DFT results

Within r2SCAN+rVV10, In3SeCl7 (P3m1) is found to have an E_f of -1.32 eV/atom.
Cs3KRe2O8 (#12) was studied in r2SCAN meta-GGA, where its E_f equals -1.94 eV/atom.
Within r2SCAN meta-GGA, WRu3 (#139) is found to have an E_f of 0.01 eV/atom.
YZrZn4 (#216) was studied in r2SCAN meta-GGA, where its E_f equals -0.32 eV/atom.
Mg2PtAu (#123) was studied in r2SCAN meta-GGA, where its E_f equals -0.74 eV/atom.
Within r2SCAN+rVV10, C15H12N2O4 (P-1) is found to have an E_f of -0.12 eV/atom.
Within r2SCAN meta-GGA, NbPt3Zn2 (P4/mmm) is found to have an E_f of -0.67 eV/atom.
Within r2SCAN+rVV10, AlPSe4 (#15) is found to have an E_f of -0.45 eV/atom.
Within r2SCAN meta-GGA, TiVC (#122) is found to have an E_f of -0.63 eV/atom.
C10H22PPt (#2) was studied in r2SCAN+rVV10, where its E_f equals -0.15 eV/atom.
FeNiRhPd (#47) was studied in r2SCAN meta-GGA, where its E_f equals -0.11 eV/atom.
Fr2BeSe2 (#12) was studied in r2SCAN+rVV10, where its E_f equals -1.15 eV/atom.
Ni12GaSn3 (P4/mmm) was studied in r2SCAN meta-GGA, where its E_f equals -0.16 eV/atom.
Mg2Cu2Zn (#71) was studied in r2SCAN meta-GGA, where its E_f equals -0.11 eV/atom.
Within r2SCAN meta-GGA, NiGeSe (#29) is found to have an E_f of -0.30 eV/atom.
Within r2SCAN meta-GGA, Fe3GaAl2 (Pmmm) is found to have an E_f of -0.16 eV/atom.